Calculated properties

crystal; case; theory; remark; result
C at a subsurface interstitial site of Si-terminated MnP-structured RhSi(011); axes b < a < c, 1.3 C atoms/nm², most stable site 2.15 to 4.3 Å deep; rev-vdW-DF2; a whole plane shifted sideways, so it may depend on the slab's size; "C height above the topmost atoms of the clean surface -4.29 Å; nearest C–Rh separation 1.92 Å; nearest C–Si separation 1.94 Å; AIM atomic charge q_C -1.05 e"
atomic C on the Si/Ti-terminated C54-TiSi2(131) surface; axes chosen so that a < b < c, 1.4 carbon atoms per square nanometre, energetically most favourable site; rev-vdW-DF2; -; "C height above the topmost atoms of the clean surface 0.27 Å; nearest C–Si separation 1.81 Å; nearest C–Ti separation 2.15 Å; AIM atomic charge q_C -2.14 e"